First-principles data

* beta-gallium oxide, sulfur incorporated on the oxygen sublattice, charge +3, spin 1/2, on the O site with 3 Ga at a mean 1.91 Å, about C1 symmetry: DFT-HSE06 (remark: this charge is never the stable one) net unpaired spin on all gallium atoms combined 0.01 electrons, net unpaired spin on all oxygen atoms combined 0.40 electrons, net unpaired spin on all sulfur atoms combined 0.59 electrons
* α-alumina (#167), sodium incorporated on the aluminum sublattice, net spin 3 μB at charge +1 and 2 μB at charge 0: DFT-HSE06 (remark: the spin is unsure; from an extrapolated curve; such values missed their lab check) E_rel (q = +1, from the q = 0 geometry) 1.30 eV, Huang–Rhys factor on the q = +1 potential energy surface, starting from the q = 0 structure 19
* the reaction Zr(CH3O)(MeCp)* → Zr(MeCp)* + CH3O* on Si-terminated ZrSi2(021) (axes c < a < b): harmonic transition-state theory on r2SCAN+rVV10//rev-vdW-DF2 (remark: the same calculation in rev-vdW-DF2 missed its lab check on barriers) base-10 logarithm of the forward reaction rate constant in s⁻¹ at 200 °C 5.8, base-10 logarithm of the forward reaction rate constant in s⁻¹ at 300 °C 7.1, base-10 logarithm of the forward reaction rate constant in s⁻¹ at 400 °C 8.0, log10 of the reverse rate constant in s⁻¹ at 300 °C, per site at unit coverages 3.2
* rock-salt CaO with 1 Ba for Ca in 16 formula units, stress-free: HSE06 on r2SCAN+rVV10 geometries (remark: not checked against measurements) mixing enthalpy at 0 K relative to 0.937 rock-salt CaO + 0.063 rock-salt BaO 69.3 meV per formula unit
* a-In–Ga–Zn–O with cation ratio In:Ga:Zn = 5:1:3, O atom (neighbours Zn at 1.92 Å (which has 4 O), Zn at 1.97 Å (4 O), Zn at 2.00 Å (4 O), In at 2.32 Å (6 O)), defect-free, quenched sample 5, 1 eV broadening, energy scale calibrated to ZnO's measured peak: LAK with a full core hole on r2SCAN geometries (remark: such values missed their lab check; a learned potential made the glass) X-ray absorption onset E_onset at the O K edge (0.25 Mb criterion) 531.79 eV, E_centroid (O K-edge XAS, 528–548 eV) 538.52 eV, O K-edge XAS peak position (1st of 3 peaks) 534.6 eV, O K-edge NEXAFS peak energy (2nd peak out of 3) 540.4 eV, O K-edge XAS peak energy E_peak (3rd of 3) 544.9 eV
* elementary step MoO2Br2* → MoOBr2* + O* on Al-covered Mo(110) with 14.3 preadsorbed Al atoms per nm², 1.12 nm² cell: harmonic transition-state theory on optB88-vdW//rev-vdW-DF2 (remark: the same calculation in rev-vdW-DF2 missed its lab check on clean surfaces' barriers; the barrier may be far too high, as the top wasn't joined to the reactant; no saddle, as the path falls straight to the products; may be too fast, as any rise to the separated fragments isn't counted) log10 of the reactive sticking coefficient at 300 °C 0.0
* unbroken Ge-Si bond near the SiO2-on-Ge(001) interface, 0.2 Å into the amorphous SiO2 from interface 2, at a site bonded to 2 Ge + 1 O + 1 Si: HISS (remark: one site in one model; a metastable level in HSE06; includes a wider rearrangement of the stack; the defect moves or rebonds away from this site; not converged with the cell's size; the same calculation in HSE06 missed its lab check) (+2/+1) charge transition level above the Ge VBM 0.01 eV
* 4-atom molybdenum nucleus on the clean IrO2(110) surface, lowest heaped or upright form: r2SCAN+rVV10 (remark: may include a change of the surface itself; the thin slab distorts) minimum Mo–Mo distance within the cluster 2.28 Å, closest contact with a surface O atom 1.95 Å, total Bader charge of the cluster 3.29 e, cluster net spin magnetic moment from Hirshfeld analysis 0.9 μB, cluster adhesion energy referenced to the unrelaxed gas-phase cluster in its supported shape (positive means bound) 14.87 eV
* α-quartz SiO2(0001) with 9.7 geminal silanols per nm², C atom (in C4H12N, which has no bond to the surface; bonded to 3 H and C; one of 2 alike) of reacted HNEt2 (turned into C4H12N (with H from the slab, with no bond to the surface)), coverage 0.70 per nm²: r2SCAN+rVV10 (remark: other products may be lower) d(C–H) 1.09 Å, bond distance R(C–C) 1.51 Å, Δz above the uppermost heavy atom of the adsorbate-free surface 2.0 Å
* fluorine-passivated Si(100)-2×1 surface with a single F on every dimer atom, surface Si atom (bonded to 3 Si, and to N of the adsorbate; 1.4 Å below the adsorbate-free surface's top heavy atom) beside reacted ZrCp(NMe2)3 (split into C9H17FN2Zr (with F from the slab, on F) and C2H6N (on Si)), coverage 0.85 per nm²: r2SCAN ΔSCF on r2SCAN+rVV10 geometries (remark: its lab check passed, but had no case like this; other products may be lower; less sure, as electrons probably drifted into a level that the hole pulls down) Si 2p3/2 binding energy (referenced to the vacuum level of the adsorbate-free surface, calibrated to one measured line) 106.04 eV, Si 2p3/2 relative binding energy (substrate line set to zero) 0.50 eV, relaxation contribution to the Si 2p3/2 chemical shift with respect to the substrate peak 0.37 eV
* m-zirconia, pair made of niobium incorporated on the zirconium sublattice and silicon incorporated on the zirconium sublattice, charge +1: DFT-r2SCAN Q_Zr (Bader, single atom at r = 4.0 Å from the defect centre) 2.67 e, Q_Zr (Bader, single atom at r = 4.5 Å from the defect centre) 2.66 e, Q_Zr (Bader, single atom at r = 4.7 Å from the defect centre) 2.67 e
* (100) ScF3 at the fivefold site, top Sc atom (originally bonded to 5 F) carrying 2 CH3CN, 1.62 nm² cell: r2SCAN+rVV10 (remark: a state may be metastable; includes a rearrangement of the surface) Bader charge of the Sc atom 2.29 e, total Bader charge on the ligands 0.13 e, displacement of the Sc atom away from the surface 0.21 Å, minimum Sc-surface bond length 2.04 Å, remaining surface coordination of the Sc atom, ligands excluded 5
* (0001) face of bare cobalt, ordered monolayer of the thiol C6H5F9S (R-SH → RS* + ½ H2, R = 1H,1H,2H,2H-perfluorohexyl): rev-vdW-DF2 (remark: not checked against measurements; a small difference, which magnifies errors) reaction energy per additional molecule as coverage goes from 2.72 to 3.17 nm⁻² (negative if favourable) -2.2 eV, reaction energy per additional molecule as coverage goes from 3.17 to 3.81 nm⁻² (negative if favourable) -2.3 eV
* bare W(100), one impact of a neutral 8 eV He atom, incident along the normal, on a line that passes 1.87 Å from W at the top and 0.60 Å from W 1.5 Å below the top, slab at 0 K, at the moment of the greatest force on the projectile: r2SCAN+rVV10 on r2SCAN geometries (remark: not checked against measurements; one trajectory, not a mean) system potential energy measured from that of the unperturbed target and the free projectile 6.63 eV
* Mo substituting for Ru at the coincidence interface of RuAl(110) with O-terminated α-quartz SiO2(0001), one solute atom per 1.26 nm², matched at 10:6 surface cells, rotated by 0°, SiO2 strained by 1.1% and -1%: RPBE (remark: the same calculation in r2SCAN missed its lab check; an idealized interface, with no sites tried inside the SiO2; the partner has distorted; the host has moments that may be an artifact; the interface was relaxed in a higher electronic state; the conductor would break within itself first; the fracture surfaces are metastable; the bare oxygen-rich face may have a lower form) solute-induced change in the work of separation per solute atom in the Rice-Wang model, solute on the RuAl side after fracture (negative = embrittling) 0.21 eV
* TiC (Fm-3m), Os on C's site: optB86b-vdW on r2SCAN geometries (remark: not checked against measurements) solution energy of Os relative to bulk Os and diamond 6.99 eV
* In2O3 (cubic, Ia-3) with a substitutional S content of 4.8×10²⁰/cm³ (1.04% of O lattice sites), periodic array of neutral dopants, at the undoped r2SCAN lattice, no spin-orbit coupling: TASK on r2SCAN geometries (remark: not checked against measurements) valence-band shift ΔE_v relative to the undoped crystal, aligned at the host cores -0.006 eV, spectral weight retained by the valence band edge 95 %, percentage contribution of sulfur to the valence band maximum (VBM) 2.1 %, ΔE_C on doping (host-core aligned) 0.040 eV, unfolded weight at the conduction band edge E_c 99 %, fraction of the conduction band edge state on sulfur 0.6 %
* clean TiN(100), ordered monolayer of the sulfonic acid C6H6O3S (R-SO3H → RSO3* + ½ H2, R = phenyl): rev-vdW-DF2 (remark: not checked against measurements; a small difference, which magnifies errors) reaction energy per additional molecule as coverage goes from 3.20 to 3.74 nm⁻² (negative if favourable) -1.8 eV, reaction energy per additional molecule as coverage goes from 3.74 to 4.48 nm⁻² (negative if favourable) -2.0 eV
* the reaction Al(CH3CH(CH2)CH3)2(EtCp)* → Al(CH3CH(CH2)CH3)(EtCp)* + CH3CH(CH2)CH3* on Al/Ru-terminated RuAl(110): rev-vdW-DF2 aluminum-carbon distance in the activated complex (bond being broken) 2.99 Å, transition-state imaginary-mode wavenumber with immobile slab atoms, sign dropped 87 cm^-1, net adsorbate charge at the transition state from Bader analysis -0.21 e, zero-point energy correction to the forward activation energy 0.00 eV
* cubic Y2O3 (Ia-3), F on O's site next to Ge on Y's site, in its lowest form at each charge: DFT-HSE06 (remark: not checked against measurements) algebraically smallest eigenvalue of P_ij, the elastic dipole tensor, in the 0 charge state (positive if the crystal expands) 3.4 eV, P_2 (q = 0), elastic dipole tensor eigenvalue with P_1 ≤ P_2 ≤ P_3 (positive for expansion) 4.1 eV, elastic dipole tensor, max. principal value (q = 0, > 0 for expansion) 7.3 eV
* amorphous InGaZnO4 with 6.9 OH groups/nm², surface O atom (bonded to 2 Ga, and to Ta of the adsorbate; 1.5 Å below the adsorbate-free surface's top heavy atom) beside the adsorbed product of the step O-Ta(NtBu)(NEt2)2* + H2O → O-Ta(NtBu)(NEt2)(OH)* + HNEt2 (earlier: Ta(NtBu)(NEt2)3 binds at O-H and loses NEt2 as HNEt2), coverage 0.86 per nm²: PBEsol ΔSCF on r2SCAN+rVV10 geometries (remark: its lab check passed, but had no case like this; one small patch, and a learned potential made the glass; the surface is metastable, as it has a lower form; the product may have lower forms) O 1s binding energy (referenced to the vacuum level of the adsorbate-free surface, calibrated to one measured line) 535.33 eV, O 1s relative binding energy (substrate line set to zero) 0.69 eV
* vacant oxygen site near the boundary between amorphous Al2O3 and the (-201) face of β-phase Ga2O3, 3.7 Å into the amorphous Al2O3 from interface 1, at a site bonded to 3 Al: DFT-HSE06 (remark: one site in one model) net spin moment, q = +1 1 μB, d_min(Al–Al) across the vacancy, q = +1 3.40 Å, peak single-atom spin from Hirshfeld population analysis, on Al, in the +1 charge state 0.41 μB
* Al(N(CH3)2)(Cp)(ads) → Al(Cp)(ads) + N(CH3)2(ads) on Ni2Al3(10-11) (Al termination): rev-vdW-DF2 (remark: this method puts whole depositions too far uphill) Δ_rE for separately adsorbed species 0.00 eV
* zinc-blende GaP (F-43m), Tc on Ga's site, in its lowest form at each charge: DFT-r2SCAN (remark: not checked against measurements) transition level ε(0/-1) measured from the VBM 1.51 eV, linear pressure coefficient of ε(0/-1) − E_VBM 0 meV/GPa, pressure derivative of the (0/-1) level depth below the conduction-band minimum -19 meV/GPa
* vacant oxygen site near the boundary between amorphous SiO2 and the (-201) face of β-phase Ga2O3, 6.1 Å into the β-Ga2O3 from interface 2, at a site bonded to 4 Ga: HISS (remark: one site in one model; a metastable level in HSE06; not converged with the cell's size; an unsure charge correction; the same calculation in HSE06 missed its lab check) thermodynamic transition level ε(+2/+1) relative to the β-Ga2O3 VBM 4.10 eV
* clean (0001) surface of ruthenium, band of the bend of CH bonded to two C and Ru (the 2nd highest in wavenumber of 6 such; one mode per cell) at the reacting site after the step RuCp2 → C10H9Ru* + H* (RuCp2 dissociates at a C-H bond of a ring), 1.0 nm² cell: DFT-PBEsol (remark: such values missed their lab check in r2SCAN+rVV10; the product may have lower forms) harmonic vibrational wavenumber ν̃ 1219 cm^-1
* process CH3C(O)OOH + SiF3(SbH2) → CH3COOH + SiF3(OSbH2) in the aqueous phase, undissociated molecules at 1 mol/L in pure water, no explicit solvent: PBE0-D3(BJ)/SMD//B3LYP-D4 (remark: checked against only a few measurements) free-energy change ΔG from reactants to products at 25 °C -413.7 kJ mol⁻¹
* amorphous In-Zn-O with In:Zn = 1:2, O atom (bonded to 3 In and 1 Zn; 2.71 Å from the defect) at an O vacancy holding two H (charge +2; as one H on metal and a hydroxyl; the missing O was bonded to 1 In and 3 Zn; nearest metals Zn at 1.7 Å, In at 1.9 Å, Zn at 2.2 Å, Zn at 2.7 Å and In at 3.3 Å): HSE06 on r2SCAN geometries (remark: such values missed their lab check; a learned potential made the glass; the sign means little, as η is near 1) oxygen-17 quadrupolar coupling C_Q -2.78 MHz
* vitreous GeSe2, reaction Ge-Se + H2S → Ge-SH + H-Se of one molecule with one Ge-Se bond, at one 2.4 Å bond picked for a low transition state, with the attacked Ge bonded to 4 Se, and the leaving Se to 2 Ge at an angle of 81° to the bond: rev-vdW-DF2 on r2SCAN+rVV10 geometries (remark: barely checked against measurements; a learned potential made the glass; probably about 0.2 eV too low, to judge by coupled cluster on molecules) transition state energy E_TS (referenced to the free gas and pristine glass) 0.51 eV, activation energy relative to the molecule's lowest-energy state next to the bond 0.97 eV
* oxidation of the Si-Si bond in the silicon cluster model Si(SiH3)2F-SiH3 by aqueous H2O2/HF, 3 further explicit waters, etchant at 1 mol/L, its parts already together, multistep oxidation: ωB97M-V/C-PCM//B3LYP-D4 (remark: this method missed its lab check) Gibbs energy of activation at 25 °C taken as the largest increase from the reactants or any preceding minimum 97.6 kJ mol⁻¹, base-10 logarithm of the per-bond Eyring rate in s⁻¹ at 25 °C and a pre-associated etchant concentration of 1 mol L⁻¹ -4.3
* Si0.5Ge0.5(100), dimers OH-terminated on Si and H-terminated on Ge, alternating sides along the row, band of the bend of OH bonded to Si (mixed with the Si-O stretch of OH bonded to Si; motion of the slab's own bonds; 2 modes per cell) at the reacting site after the step O-H* + SiMe3(NMe2) → O-SiMe3* + HNMe2, 1.2 nm² cell: rev-vdW-DF2 (remark: not checked against measurements; one random arrangement of the alloy; the product may have lower forms) IR intensity per cell from the dynamic dipole normal to the surface 13 km/mol
* ordered Hf0.5Zr0.5O2 (#7), pair made of yttrium incorporated on the zirconium sublattice and yttrium incorporated on the zirconium sublattice, polar orthorhombic phase, Hf and Zr in alternate (001) planes, charge -1, spin 1/2, about C1 symmetry, nucleus: Zr with 7 O at 1.98 to 2.27 Å, 3.09 Å from the atom with the most spin: r2SCAN on HSE06 geometries (remark: this charge is never the stable one) ⁹¹Zr quadrupole coupling constant C_Q 26.6 MHz, spin density integrated over the atom's Voronoi cell -0.005 electrons